Computed values

According to ωB97X-D3(BJ), the gas-phase protolysis Pt(acac)2 + H2O2 → Pt(acac)(OOH) + Hacac (Hacac: acetylacetone (enol), acac: acetylacetonate) has a reaction entropy ΔS_r (298 K, 1 bar) of 40.7 J/(mol K) and a ZPE correction to ΔH_rxn of 0.7 kJ/mol.
At the r2SCAN+rVV10 level, the band of the skeletal bend at N bonded to two C and Hf (mixed with the skeletal bend at Hf bonded to Ge and three N; torsion of CH3 bonded to N; one mode per cell) at the reacting site after the step Ge-H* + Hf(NMe2)4 → Ge-Hf(NMe2)3* + HNMe2 on Ge(100)-(2×1):H with one H bonded to each Ge of every dimer (1.3 nm² cell) (remark: not checked against measurements; the product may have lower forms) shows an I_IR per cell (E ⊥ surface) of 3.3 km/mol.
According to rev-vdW-DF2, CH2OH* on tmm-precovered Ru(0001) (2.9 tmm/nm²) (1.02 nm² cell, tmm: trimethylenemethane) (remark: this method missed its lab check on clean surfaces) has a formation energy E_f with respect to gaseous CH4, H2O and H2 of 1.53 eV and a change in adsorption energy relative to the clean surface (positive = weaker binding) of 0.75 eV.
At the r2SCAN+rVV10 level, antipolar orthorhombic (Pbca) ZrO2 with N on 3.12% of the anion sites and F on 3.12% of the anion sites (stress-free, Zr32O60N2F2 cell) (remark: not checked against measurements) shows a ΔE vs. Pca2_1 of -14.6 meV per formula unit.